TiAl3-type Pd3Tl [I4/mmm] / DFT-r2SCAN / bulk modulus 150 GPa
Li2ZnGeS4 [Pc] / DFT-r2SCAN / density 2.90 g/cm³ / energy above competing phases -24 meV/atom / cohesive energy 3.57 eV/atom [experiment: Li2ZnGeS4 (α, orthorhombic): density 2.922 g/cm³ (calculated from X-ray cell)]
MgSeO4 [Cmcm], (001) surface / r2SCAN+rVV10 / surface energy 0.93 J/m2
Rh2BiSb [P-6m2] / DFT-PBEsol / density 11.30 g/cm³ / energy above competing phases 23 meV/atom / states at Fermi level 0.56 per eV per atom